Simulation summary

Formula  Space group  Case  Method  Remark  Result
SnO  -  Na diffusing interstitially, tetragonal, 1+ charge state  RPA+ on HSE06's orbitals  this method missed its lab check  migration barrier (within the (0 0 1) plane) 0.54 eV
Gd2Mo0.5Ti1.5O7  I41/a  disordered solid solution  r2SCAN+U  -  mean nearest neighbour distances (Mo–O) 2.03 Å; mean nearest neighbour distances (Ti–O) 1.97 Å
Cd3BeS4  I-42m  vacant S site (Va_{S})  DD-RSH-CAM  -  transition level above valence band (+2/0) 1.69 eV; transition level below conduction band (+2/0) 1.56 eV
(11-20) Ba2LaRuO6 surface  R-3  terminated by a half-occupied layer of O, with O beneath, from the bulk band edges  r2SCAN  -  ionization energy 5.0 eV
CaSiN2  Pbca  interstitial Si (Si_{i})  r2SCAN with HSE06 band edges  -  transition level above valence band (+4/+2) 1.80 eV; transition level below conduction band (+4/+2) 2.94 eV; transition level above valence band (+2/0) 2.46 eV; transition level below conduction band (+2/0) 2.29 eV; transition level above valence band (0/-1) 2.62 eV; transition level below conduction band (0/-1) 2.12 eV
wurtzite ZnO  P63mc  Al on Zn's site next to Na on Zn's site  PBE0  a level of Na_Zn may be missing  binding energy (positive if they attract) (Al_Zn(+1) + Na_Zn(-1) → Al_Zn–Na_Zn(0)) 0.60 eV
orthorhombic antiperovskite Ca3SiO  Pnma  vanadium substituting for Ca, site 4c at -0.0 0.25 0.04, in the growth that favours it most  r2SCAN with HSE06 band edges  -  formation energy with Fermi level at valence band top (charge +1) 2.23 eV; formation energy with Fermi level at valence band top (charge 0) 1.96 eV; formation energy with Fermi level at valence band top (charge -1) 2.87 eV
AlP0.891Sb0.109  F-43m  disordered solid solution  r2SCAN+rVV10  -  volume 21 Å³/atom